Simulation summary

[optB88-vdW//rev-vdW-DF2] RhCl(PF3)2(ads) → RhCl(PF3)(ads) + PF3(ads) on O-covered Rh(111), initial O coverage 5.1 atoms nm⁻², lateral cell area: 1.57 nm² (remark: the same calculation in rev-vdW-DF2 missed its lab check on clean surfaces' barriers; the barrier may be too high, as the path starts above the reactants' lowest state): activation barrier from the adsorbed reactant = 0.67 eV, energy of the transition state relative to the gas-phase reactant = -2.10 eV, energy of the transition state less that on the clean surface, both relative to the gas = 1.17 eV
[r²SCAN+rVV10//rev-vdW-DF2] the reaction Al(N(CH3)3)* → Al* + N(CH3)3* on Al-terminated NiAl(100) (remark: the same calculation in rev-vdW-DF2 missed its lab check): activation barrier from the adsorbed reactant = 1.04 eV
[optB88-vdW//rev-vdW-DF2] reaction Co(tmeda)Cl2* → Co(CH3N(CH2)CH2CH2N(CH3)CH3)Cl2* + H* on Co/Si-terminated CoSi2(110), tmeda: tetramethylethylenediamine (remark: the same calculation in rev-vdW-DF2 missed its lab check): activation barrier from the adsorbed reactant = 1.31 eV, energy of the transition state relative to the gas-phase reactant = -1.12 eV
[optB88-vdW//rev-vdW-DF2] reaction HCHO* → CH2* + O* on Ru(0001) precovered with 1.3 hfac per nm², 1.59 nm² cell, hfac: hexafluoroacetylacetonate (remark: the same calculation in rev-vdW-DF2 missed its lab check on clean surfaces' barriers): activation barrier from the adsorbed reactant = 0.94 eV, reverse activation barrier from the separately adsorbed products = 2.09 eV